Simulation summary

Interstitial As in BN [F-43m] was studied in r2SCAN with HSE06 band edges (remark: a lower state may be missing; the guest may have taken a host atom's site), where its upper limit of the stable charge-state range equals 3 e and its q_min (lowest stable charge state) equals -1 e.

Within HISS, the (Te_Si + Au_Si) complex in diamond cubic silicon [Fd-3m] (total magnetic moment 1 μB for q = 0 and 0 μB for q = -1) (remark: such barriers missed their lab check, and real ones can be far lower) is found to have a classical barrier for electron capture at charge state 0 (configuration-coordinate diagram) of 0.05 eV, a Marcus activation energy for electron capture by the defect in charge state 0 of 0.03 eV and a Marcus barrier height for hole trapping at the defect with charge -1 of 1.45 eV.

Within HSE06-D3(BJ)//r2SCAN+rVV10, the reaction Y(C2H5)2* + F* → Y vacancy + YF(C2H5)2(g) at a top Y atom (originally bonded to 8 F) on (010)-oriented YF3 surface (surface area of 1.66 nm² per cell) (remark: not checked against measurements) is found to have an E_des of the etch product of 5.56 eV.

the elementary step TiCl4(ads) + H(ads) → TiCl3(ads) + HCl(ads) on C54-TiSi2(111) with Si termination was studied in optB88-vdW//rev-vdW-DF2 (remark: the same calculation in rev-vdW-DF2 missed its lab check), where its activation energy Ea (reference: reactants adsorbed separately) equals 1.26 eV.

An In atom (neighbours O at 2.03, 2.05, 2.08, 2.34 and 2.42 Å; nearest metal Ga at 3.02 Å; 4.96 Å from the defect) at an O vacancy (charge +1; the missing O was bonded to 1 Ga and 2 Zn; nearest metals Ga at 1.8 Å, Zn at 2.0 Å, Zn at 2.3 Å, Ga at 3.2 Å and Ga at 3.5 Å) in amorphous InGaZnO_x (In/Ga/Zn molar ratio 1/4/1) was studied in DFT (r2SCAN) (remark: a learned potential made the glass; this form is never the stable one in HSE06), where its s-orbital spin population in the atom's PAW sphere equals 0.005 electrons, its p spin population ρp inside the atom's PAW sphere equals 0.003 electrons and its d component of the site-projected spin magnetisation (PAW sphere) equals 0.001 electrons.

Within DFT (r2SCAN), a Zn atom (bonded to 5 O; 3.64 Å from the defect) at an O vacancy holding one H (charge +1; as H on metal; the missing O was bonded to 1 In and 3 Zn; nearest metals Zn at 1.9 Å, Zn at 2.0 Å, In at 2.3 Å, Zn at 2.4 Å and Zn at 3.1 Å) in indium zinc oxide (amorphous, 1 In per 3 Zn) (remark: such values missed their lab check; a learned potential made the glass) is found to have a C_Q (e²qQ/h) of ⁶⁷Zn of 17.2 MHz and a η (EFG) of 0.61.

An O atom (bonded to 3 Ga; 2.59 Å from the defect) at an O vacancy (charge 0; the missing O was bonded to 3 Ga; nearest metals Ga at 1.5 Å, Ga at 1.7 Å, Ga at 2.2 Å, Ga at 3.3 Å and Ga at 3.5 Å) in amorphous Ga2O3 (a-Ga2O3) was studied in DFT (r2SCAN) (remark: not checked against measurements; a learned potential made the glass; with the core hole its sign may differ), where its initial-state contribution to the O 1s binding energy shift from the average over O atoms in the defect-free film equals 0.15 eV and its O 1s binding energy shift in the initial-state approximation, relative to the same atom without the defect equals 0.21 eV.

Within scalar-relativistic r2SCAN, an isolated pair of neutral Ni and Kr atoms (lowest electronic state found, relative to the separate atoms) (remark: not checked against measurements) is found to have a pair potential V(r) at r = 2 Å of 1.046 eV, a pair potential V(r) at r = 2.2 Å of 0.402 eV, a pair potential V(r) at r = 2.4 Å of 0.138 eV, a pair potential V(r) at r = 2.6 Å of 0.042 eV and a pair potential V(r) at r = 2.8 Å of 0.005 eV.